DFT results

CoVWN4 in C2221 by DFT-r2SCAN -> E_f -0.47 eV atom⁻¹
orthorhombic BaV3NS4 in Pmmn, spin polarization neglected by DFT-r2SCAN -> volume 17.8 A^3/atom
tetragonal Zr9CoPd8CuPb9 in I-4m2 by DFT-r2SCAN (remark: the magnetic order is undecided) -> largest atom-resolved magnetic moment 1.76 μB, magnetic polarization J 0.04 T, magnitude of the spin polarisation P at the Fermi energy 4 %, min(E_non-FM) − E_FM -0.2 meV per magnetic atom
monoclinic FeMoSi2N4F2 in Cm by r²SCAN+rVV10 (remark: the magnetic order is undecided) -> magnetization M 0.00 μB/atom
orthorhombic SrCdAlF7 in P2_12_12 by DFT-r2SCAN -> magnetization M 0.00 μB/atom
orthorhombic NaCu2Se2 in Amm2 by r²SCAN+rVV10 -> E_f -0.54 eV atom⁻¹
tetragonal Sr4MgPdSi2 in I4/mcm by DFT-r2SCAN -> volume 27.2 A^3/atom
tetragonal CoSn2Si2 in P-4m2 by DFT-r2SCAN -> magnetization M 0.00 μB/atom